Within GGA-PBE, GaPt4Mn2Ti (#65) is found to have a formation energy from the elements of -0.61 eV per atom. GaAu2 (#36) was studied in r2SCAN meta-GGA, where its formation energy from the elements equals -0.14 eV per atom. CuCsCl2 (#205) was studied in r2SCAN+rVV10, where its formation energy from the elements equals -1.42 eV per atom. BaCsBr3 (#62) was studied in r2SCAN+rVV10, where its formation energy from the elements equals -2.29 eV per atom. Be2KH5 (#150) was studied in r2SCAN meta-GGA, where its formation energy from the elements equals -0.23 eV per atom. Al2TiZr5 (#139) was studied in r2SCAN meta-GGA, where its formation energy from the elements equals -0.28 eV per atom. Within r2SCAN meta-GGA, double perovskite OsMgCa2O6 is found to have a formation energy from the elements of -2.46 eV per atom. P (elemental phosphorus) (#229) was studied in r2SCAN+rVV10, where its formation energy from the elements equals 0.85 eV per atom. In experiments on P (red), the formation enthalpy is -4.17 kcal/mol (298 K, relative to white phosphorus). Within r2SCAN meta-GGA, Ni16FeMg3La4 (#215) is found to have a formation energy from the elements of -0.18 eV per atom. Within GGA-PBE, PbSe (Pm-3m) is found to have a formation energy from the elements of -0.33 eV per atom. In experiments on PbSe (clausthalite, Fm-3m), the formation enthalpy is -24.6 kcal/mol, or -0.533 eV/atom. Within r2SCAN+rVV10, TiNi3P (P4/nmm) is found to have a formation energy from the elements of -0.65 eV per atom. PdTa8Se (#129) was studied in GGA-PBE, where its formation energy from the elements equals -0.22 eV per atom.